Computed values

rhombohedral perovskite BiAlO3 by r2SCAN → ε_∞ 5.43, frequency of the lowest Γ-point optical mode 76 cm⁻¹, highest Γ-point phonon frequency including LO–TO splitting 743 cm⁻¹
ZrOsTe (#216) by r2SCAN → ε_∞ 17.12, frequency of the lowest Γ-point optical mode 160 cm⁻¹, highest vibrational frequency 232 cm⁻¹
LiIn2AlF6 (Fm-3m) by r2SCAN → ε_∞ 3.43, frequency of the lowest Γ-point optical mode 30 cm⁻¹, highest Γ-point phonon frequency including LO–TO splitting 580 cm⁻¹
Pb2PoTe (#123) by r2SCAN → ε_∞ 28.97
Rb2Ca2W3O12 (#19) by r2SCAN → ε_∞ 2.70, frequency of the lowest Γ-point optical mode 26 cm⁻¹, highest Γ-point phonon frequency including LO–TO splitting 971 cm⁻¹
NaZn4P3 (#123) by r2SCAN → ε_∞ 9.44
KSr(CO3)F (#187) by r2SCAN → ε_∞ 2.25, frequency of the lowest Γ-point optical mode 66 cm⁻¹, highest Γ-point phonon frequency including LO–TO splitting 1519 cm⁻¹, mean polar phonon frequency 78 cm⁻¹
Zn2(NH2)F3 (#62) by r2SCAN → ε_∞ 2.40
LiCuO2 (C2/m) by r2SCAN → ε_∞ 6.63
Ba2HfSe4 (#139) by r2SCAN → ε_∞ 7.18
LiCaSb (Pnma) by r2SCAN → ε_∞ 9.06
BiTeCl (#186) by r2SCAN → ε_∞ 8.31
CaCS3 (R-3c) by HSE06 → ε_∞ 4.21, frequency of the lowest Γ-point optical mode -55 cm⁻¹, highest Γ-point phonon frequency including LO–TO splitting 981 cm⁻¹
Ca2Nb2O7 (#33) by r2SCAN → ε_∞ 4.91, frequency of the lowest Γ-point optical mode 36 cm⁻¹, highest Γ-point phonon frequency including LO–TO splitting 891 cm⁻¹, lattice contribution to the static permittivity 122.8, mean polar phonon frequency 63 cm⁻¹
YCd2AuSe4 (#164) by r2SCAN → ε_∞ 5.99, frequency of the lowest Γ-point optical mode 16 cm⁻¹, highest Γ-point phonon frequency including LO–TO splitting 247 cm⁻¹
K2Ni3Te4 (Fmmm) by r2SCAN → ε_∞ 9.97
SrLa4Ti4O15 (#150) by r2SCAN → ε_∞ 5.57, frequency of the lowest Γ-point optical mode 49 cm⁻¹, highest Γ-point phonon frequency including LO–TO splitting 795 cm⁻¹, mean polar phonon frequency 108 cm⁻¹
RbBF4 (#216) by r2SCAN → ε_∞ 1.75, frequency of the lowest Γ-point optical mode -29 cm⁻¹, highest Γ-point phonon frequency including LO–TO splitting 1136 cm⁻¹
ZnGaON (#31) by r2SCAN → ε_∞ 4.81
K4P3H7 (#146) by r2SCAN → ε_∞ 2.81, frequency of the lowest Γ-point optical mode -48 cm⁻¹, highest Γ-point phonon frequency including LO–TO splitting 2358 cm⁻¹
BiSbS3 (P21/m) by r2SCAN → ε_∞ 10.08, frequency of the lowest Γ-point optical mode 39 cm⁻¹, highest Γ-point phonon frequency including LO–TO splitting 344 cm⁻¹, mean polar phonon frequency 55 cm⁻¹
KZn(CO3)F (#174) by r2SCAN → ε_∞ 2.47, frequency of the lowest Γ-point optical mode 138 cm⁻¹, highest Γ-point phonon frequency including LO–TO splitting 1552 cm⁻¹, mean polar phonon frequency 183 cm⁻¹
Li2HgSnSe4 (I-42m) by r2SCAN → ε_∞ 6.42, frequency of the lowest-lying optical mode 40 cm⁻¹, highest Γ-point phonon frequency including LO–TO splitting 364 cm⁻¹, largest principal refractive index 2.60, ⟨Z*⟩(Sn) 2.98 e
rhombohedral Bi2Se3 by r2SCAN → ε_∞ 15.26 [expt.: electronic permittivity 29 (in the basal plane, 298 K, free-carrier (Drude) part separated, infrared reflectance oscillator fit)]
VO2(ClO2) (P21) by r2SCAN → ε_∞ 4.56
NaLiZrF6 (#162) by r2SCAN → ε_∞ 2.14, frequency of the lowest-lying optical mode 92 cm⁻¹, highest Γ-point phonon frequency including LO–TO splitting 623 cm⁻¹, dielectric factor 1/ε∞ − 1/ε0 in the Fröhlich coupling 0.331
Rb3TlF6 (#225) by r2SCAN → ε_∞ 2.09, frequency of the lowest Γ-point optical mode -96 cm⁻¹, highest Γ-point phonon frequency including LO–TO splitting 493 cm⁻¹
SrHgO2 (#166) by r2SCAN → ε_∞ 3.55, frequency of the lowest Γ-point optical mode 94 cm⁻¹, highest Γ-point phonon frequency including LO–TO splitting 721 cm⁻¹
CuScSe2 (#12) by r2SCAN → ε_∞ 10.26, frequency of the lowest-lying optical mode 72 cm⁻¹, highest Γ-point phonon frequency including LO–TO splitting 293 cm⁻¹, largest principal refractive index 3.24, largest principal Born effective charge of Sc 4.49 e
Ba3Zr2S7 (#139) by r2SCAN → ε_∞ 7.08
CsBe2(BO3)F2 (R32) by r2SCAN → ε_∞ 2.26
VO2F (#9) by r2SCAN → ε_∞ 4.52, frequency of the lowest Γ-point optical mode 89 cm⁻¹, highest Γ-point phonon frequency including LO–TO splitting 1056 cm⁻¹, mean polar phonon frequency 198 cm⁻¹